According to r²SCAN, Lu5Re2C7 (space group Cmmm) has an interband imaginary permittivity ε″ at 0.5 eV of 23, an interband imaginary permittivity ε″ at 0.75 eV of 19, an interband imaginary permittivity ε″ at 1 eV of 17, an interband imaginary permittivity ε″ at 1.25 eV of 14, an interband imaginary permittivity ε″ at 1.5 eV of 13 and an interband imaginary permittivity ε″ at 2 eV of 14.
According to r²SCAN, Ir6Al2B (space group Fm-3m) has an interband imaginary permittivity ε″ at 3 eV of 19 and an interband imaginary permittivity ε″ at 5 eV of 10.
According to r²SCAN, intermetallic Ti₃Ta₂Nb₇ (space group Immm, no. 71) has an interband imaginary permittivity ε″ at 0.5 eV of 152, an interband imaginary permittivity ε″ at 0.75 eV of 74, an interband imaginary permittivity ε″ at 1 eV of 33, an interband imaginary permittivity ε″ at 1.25 eV of 23, an interband imaginary permittivity ε″ at 1.5 eV of 16 and an interband imaginary permittivity ε″ at 2 eV of 12.
According to r²SCAN, Pd₉Bi₂Sb (palladium bismuth antimonide) (space group P4/mmm, no. 123) has an interband imaginary permittivity ε″ at 0.5 eV of 37, an interband imaginary permittivity ε″ at 0.75 eV of 23, an interband imaginary permittivity ε″ at 1 eV of 22, an interband imaginary permittivity ε″ at 1.25 eV of 19, an interband imaginary permittivity ε″ at 1.5 eV of 30 and an interband imaginary permittivity ε″ at 2 eV of 33.
At the r2SCAN+rVV10 level, AgSb4Se7 (space group P-3m1) shows an interband imaginary permittivity ε″ at 0.5 eV of 23, an interband imaginary permittivity ε″ at 0.75 eV of 16, an interband imaginary permittivity ε″ at 1 eV of 6.4, an interband imaginary permittivity ε″ at 1.25 eV of 9.0, an interband imaginary permittivity ε″ at 1.5 eV of 11 and an interband imaginary permittivity ε″ at 2 eV of 20.
At the r²SCAN level, Ag₈OF₆ (space group R3̄, no. 148) shows an interband imaginary permittivity ε″ at 0.5 eV of 2.2, an interband imaginary permittivity ε″ at 0.75 eV of 1.8, an interband imaginary permittivity ε″ at 1 eV of 2.1, an interband imaginary permittivity ε″ at 1.25 eV of 2.4, an interband imaginary permittivity ε″ at 1.5 eV of 2.7 and an interband imaginary permittivity ε″ at 2 eV of 3.2.
At the r²SCAN level, intermetallic YPd₅Au₂ (space group Pbam, no. 55) shows an interband imaginary permittivity ε″ at 0.5 eV of 55, an interband imaginary permittivity ε″ at 0.75 eV of 44, an interband imaginary permittivity ε″ at 1 eV of 44, an interband imaginary permittivity ε″ at 1.25 eV of 35, an interband imaginary permittivity ε″ at 1.5 eV of 29 and an interband imaginary permittivity ε″ at 2 eV of 18.
According to r²SCAN, BaGa₂Si₂ (barium gallium silicide) (space group Pnma, no. 62) has an interband imaginary permittivity ε″ at 3 eV of 25 and an interband imaginary permittivity ε″ at 5 eV of 8.0.